Simulation summary

With GGA-PBEsol, we obtain for LiNa<sub>2</sub>CuSe<sub>2</sub> (space group P-6m2, #187) ((0001) plane strained biaxially by -1%) a strain energy per atom of 1.625 meV per atom and an average of the two in-plane principal stresses (tension taken as positive) of -1.302 GPa. With GGA-PBEsol, we obtain for Hf<sub>3</sub>CoRu<sub>2</sub>B<sub>3</sub> (space group Amm2, #38) (+2% equibiaxial strain in (100), other strain components zero) (remark: doubtful) a strain energy per atom of 17.25 meV per atom. With Tersoff (force field), we obtain for open-framework elemental silicon (Si24) (space group Cmcm, #63) (uniaxial strain ε = -2.4% along [010]) a strain energy per atom of 4.751 meV per atom and a uniaxial stress (+ tensile, − compressive) of -2.827 GPa. Calculations on BaSrSb4O12 (space group P2/m) (+1.5% uniaxial strain along [100]) with MACE-MPA-0 (machine-learned potential) yield a strain energy per atom of 1.713 meV per atom and a uniaxial stress (+ tensile, − compressive) of 2.352 GPa.